DFT results

With PBEsol, we obtain for Al2Sc (space group Fd-3m) (on the lattice of ErAl2) a mean nearest-neighbour (NN) spacing of 2.913 Å and a mean bond length between the Sc site and its 16 nearest neighbours of 3.266 Å.
Calculations on Al2Rh (space group P4/mmm) (+6.75% shear strain between [100] and [001]) with PBE yield a mean nearest-neighbour (NN) spacing of 2.499 Å, a shortest center-to-vertex distance in the Al coordination polyhedron of 2.473 Å and a longest Al–neighbour distance in the first coordination sphere of 3.017 Å.
With PBEsol, we obtain for a two-dimensional (2D) nanosheet of NbTe4W a mean nearest-neighbour (NN) spacing of 2.735 Å, a thickness between the outermost atoms of 3.840 Å, a length of lattice vector a of 3.545 Å, a cell parameter along the b axis of 6.143 Å and a mean bond length between the W site and its 6 nearest neighbours of 2.734 Å.
With r2SCAN+D3(BJ), we obtain for Hf2ZrS5Se (space group P3m1) (+1.5% biaxial strain in the (0001) plane, other dimensions held) a mean nearest-neighbour (NN) spacing of 2.571 Å, a shortest center-to-vertex distance in the S coordination polyhedron of 2.542 Å and a longest S–neighbour distance in the first coordination sphere of 2.573 Å.
Calculations on GePt4Si3 (space group Pmn21) (+3.6% biaxial strain in the (010) plane, other dimensions held) with PBEsol yield a mean nearest-neighbour (NN) spacing of 2.437 Å, a shortest center-to-vertex distance in the Ge coordination polyhedron of 2.519 Å and a longest Ge–neighbour distance in the first coordination sphere of 3.017 Å.
With PBEsol, we obtain for a two-dimensional (2D) nanosheet of GeIn2Te4 (on the lattice of GeBi2Te4) a mean nearest-neighbour (NN) spacing of 2.896 Å, a thickness between the outermost atoms of 10.02 Å and a mean bond length between the In site and its 6 nearest neighbours of 3.015 Å.
Calculations on F2Pb (space group P212121) (+2.25% shear strain between [100] and [010]) with PBEsol yield a mean nearest-neighbour (NN) spacing of 2.311 Å, a shortest center-to-vertex distance in the Pb coordination polyhedron of 2.303 Å and a longest Pb–neighbour distance in the first coordination sphere of 2.694 Å.
Calculations on KLaO6Sn2 (space group Cmmm) (on the lattice of KLaTi2O6) with PBEsol yield a mean nearest-neighbour (NN) spacing of 2.090 Å and a mean bond length between the Sn site and its 6 nearest neighbours of 1.958 Å.
Calculations on MoSiC2 (space group P63mc) (+2% biaxial strain in the (0001) plane, other dimensions held) with PBEsol yield a mean nearest-neighbour (NN) spacing of 1.952 Å, a shortest center-to-vertex distance in the Si coordination polyhedron of 1.908 Å and a longest Si–neighbour distance in the first coordination sphere of 1.959 Å.
Calculations on SbScSeTe2 (space group P21/m) (-4.5% biaxial strain in the (001) plane, other dimensions held) with r2SCAN+D3(BJ) yield a mean nearest-neighbour (NN) spacing of 2.746 Å, a shortest center-to-vertex distance in the Sc coordination polyhedron of 2.661 Å and a longest Sc–neighbour distance in the first coordination sphere of 2.974 Å.
With LDA, we obtain for a sheet of ZrSe2 (on the lattice of ZrS2) a mean nearest-neighbour (NN) spacing of 2.634 Å, a thickness between the outermost atoms of 3.235 Å and a mean bond length between the Se site and its 3 nearest neighbours of 2.634 Å.
Calculations on MgMo (space group Pm-3m) (on the lattice of TiMg) with PBEsol yield a mean nearest-neighbour (NN) spacing of 2.879 Å and a mean bond length between the Mo site and its 8 nearest neighbours of 2.879 Å.
Calculations on SrSnO3 (space group Cmmm) (on the lattice of SrTiO3) with PBE yield a mean nearest-neighbour (NN) spacing of 2.137 Å and a mean bond length between the Sn site and its 6 nearest neighbours of 1.976 Å.
With PBE, we obtain for a two-dimensional (2D) nanosheet of SSe3Sn2 a mean nearest-neighbour (NN) spacing of 2.686 Å, a thickness between the outermost atoms of 3.325 Å, a length of lattice vector a of 3.829 Å, a cell parameter along the b axis of 13.24 Å and a mean bond length between the Sn site and its 6 nearest neighbours of 2.708 Å.
Calculations on Li2NbO6Ta (space group C2) (+2% uniaxial strain along [010], other dimensions held) with PBEsol yield a mean nearest-neighbour (NN) spacing of 1.975 Å, a shortest center-to-vertex distance in the Nb coordination polyhedron of 1.947 Å and a longest Nb–neighbour distance in the first coordination sphere of 2.048 Å.
Calculations on Ge3N8Si3 (space group Imm2) (+3% biaxial strain in the (001) plane, other dimensions held) with r2SCAN yield a mean nearest-neighbour (NN) spacing of 1.888 Å, a shortest center-to-vertex distance in the N coordination polyhedron of 1.828 Å and a longest N–neighbour distance in the first coordination sphere of 2.030 Å.
With PBE, we obtain for Co2Cu (space group P4/mmm) (on the lattice of Ga2Cu) a mean nearest-neighbour (NN) spacing of 2.557 Å and a mean bond length between the Co site and its 4 nearest neighbours of 2.557 Å.
Calculations on Ga3InO6 (space group R3) (on the lattice of Al3InO6) with PBE yield a mean nearest-neighbour (NN) spacing of 1.912 Å and a mean bond length between the Ga site and its 6 nearest neighbours of 1.969 Å.
With PBE+D3(BJ), we obtain for Br4Cl4HfZr (space group P2) (+3% uniaxial strain along [100], other dimensions held) a mean nearest-neighbour (NN) spacing of 2.472 Å, a shortest center-to-vertex distance in the Cl coordination polyhedron of 2.316 Å and a longest Cl–neighbour distance in the first coordination sphere of 2.642 Å.
Calculations on a two-dimensional (2D) nanosheet of GeSe (-1.5% biaxial strain in its plane) with PBEsol yield a mean nearest-neighbour (NN) spacing of 2.515 Å, a thickness between the outermost atoms of 2.686 Å, a shortest center-to-vertex distance in the Se coordination polyhedron of 2.515 Å and a longest Se–neighbour distance in the first coordination sphere of 2.661 Å.
With r2SCAN, we obtain for Ga5InN6 (space group Cm) (on the lattice of InAl5N6) a mean nearest-neighbour (NN) spacing of 1.913 Å and a mean bond length between the Ga site and its 4 nearest neighbours of 1.913 Å.
With LDA, we obtain for BrPRu2S2 (space group P21) (+2.25% biaxial strain in the (001) plane, other dimensions held) a mean nearest-neighbour (NN) spacing of 2.273 Å, a shortest center-to-vertex distance in the Br coordination polyhedron of 2.483 Å and a longest Br–neighbour distance in the first coordination sphere of 2.725 Å.
Calculations on PdPt2Ni (space group Pmmm) (-3.6% uniaxial strain along [010], other dimensions held) with PBE yield a mean nearest-neighbour (NN) spacing of 2.656 Å, a shortest center-to-vertex distance in the Pd coordination polyhedron of 2.713 Å and a longest Pd–neighbour distance in the first coordination sphere of 2.767 Å.
Calculations on rock-salt VN (space group Fm-3m) (on the lattice of TiN) with PBEsol yield a mean nearest-neighbour (NN) spacing of 2.103 Å and a mean bond length between the V site and its 6 nearest neighbours of 2.103 Å.
With PBE, we obtain for Sn2GeTe3 (space group P-3m1) (+1.8% shear strain between [1-100] and [11-20]) a mean nearest-neighbour (NN) spacing of 3.098 Å, a shortest center-to-vertex distance in the Ge coordination polyhedron of 3.027 Å and a longest Ge–neighbour distance in the first coordination sphere of 3.062 Å.
With PBE, we obtain for Ba2Sb (space group I4/mmm) (+3.6% shear strain between [110] and [001]) a mean nearest-neighbour (NN) spacing of 3.579 Å, a shortest center-to-vertex distance in the Sb coordination polyhedron of 3.544 Å and a longest Sb–neighbour distance in the first coordination sphere of 3.914 Å.
Calculations on LiO3Os (space group R-3c) (+3% biaxial strain in the (10-10) plane, other dimensions held) with PBEsol yield a mean nearest-neighbour (NN) spacing of 1.960 Å, a shortest center-to-vertex distance in the Li coordination polyhedron of 1.972 Å and a longest Li–neighbour distance in the first coordination sphere of 1.996 Å.
Calculations on a two-dimensional (2D) nanosheet of CuF2 with PBEsol yield a mean nearest-neighbour (NN) spacing of 1.906 Å, a thickness between the outermost atoms of 1.884 Å, a length of lattice vector a of 3.395 Å, a cell parameter along the b axis of 5.206 Å and a mean bond length between the Cu site and its 4 nearest neighbours of 1.910 Å.
Calculations on Cu3Ni (space group R-3m) (+1% biaxial strain in the (0001) plane, other dimensions held) with PBE yield a mean nearest-neighbour (NN) spacing of 2.536 Å, a shortest center-to-vertex distance in the Cu coordination polyhedron of 2.528 Å and a longest Cu–neighbour distance in the first coordination sphere of 2.577 Å.
With PBEsol, we obtain for HfO2 (space group P42/mnm) (on the lattice of TiO2) a mean nearest-neighbour (NN) spacing of 1.946 Å and a mean bond length between the Hf site and its 6 nearest neighbours of 1.957 Å.
Calculations on Nb4Pt3P8 (space group P-4m2) (on the lattice of Nb4Ni3P8) with PBE yield a mean nearest-neighbour (NN) spacing of 2.460 Å and a d_avg (Pt site to first-shell neighbours) of 2.453 Å.
With PBEsol, we obtain for CuSn3 (space group P63/mmc) (on the lattice of CuIn3) a mean nearest-neighbour (NN) spacing of 2.820 Å and a mean bond length between the Sn site and its 12 nearest neighbours of 3.190 Å.